compound; symmetry; system; method; formation energy per atom [eV atom⁻¹]
Fe5Al3; Im-3m, no. 229; -; DFT (r2SCAN); -0.13
Ta4Co2N; Fd-3m; -; DFT (r2SCAN); -0.59
LiCaPr5C2Br10; Cm, no. 8; -; DFT (r2SCAN); -1.72
Mg2Ti3O2N3; I4/mmm, no. 139; -; DFT (r2SCAN); -2.31
Re6C3N; P-6m2; no spin; DFT (r2SCAN); -0.02
SrMg3Rh2; P6/mmm; -; DFT (r2SCAN); -0.32
IrPd21Ge8Te6; Cm, no. 8; -; DFT (r2SCAN); -0.43
Na2GaIO6; P21/c, no. 14; -; HSEsol; -1.23
Zn5BeGa2Al10O24; C2, no. 5; -; DFT (r2SCAN); -2.78
BaGeC; Cmcm, no. 63; -; DFT (LDA); -0.47
CaPt3O6; Cmmm, no. 65; -; DFT (r2SCAN); -1.24
CaRh2B2; Fddd, no. 70; -; DFT (r2SCAN); -0.70
HfSnS3; Pnma, no. 62; -; r²SCAN+rVV10; -1.25
GaAl4N5; I-4; -; DFT (r2SCAN); -1.42
FeAl2Te4; I-4, no. 82; -; DFT (r2SCAN); -0.40
LaSiBO5; P31, no. 144; -; DFT (r2SCAN); -3.25